Calculated properties

PdCo in #166
functional: vdW-DF-cx
remark: not the ground state
N(E) within ~0.4 eV of EF: 1.576 states/eV per atom
largest on-site spin moment: 1.798 Bohr magnetons
observed: PdCo (phase not stated): ordered moment 2 μB (for Co, neutron diffraction)